Computed values

* Cu replacing Ga near the interface of an amorphous Al₂O₃ layer on amorphous InGa₃Zn₂O₈, a-InGa₃Zn₂O₈ side, 0.4 Å from interface 1, site with 4 O nearest neighbors: HISS (remark: one site in one model; a metastable level in HSE06; the glass itself may hold the carrier; includes a wider rearrangement of the stack; not converged with the cell's size; its depth differs with its charge) transition level above valence band of amorphous InGa3Zn2O8 (+3/+2) 0.63 eV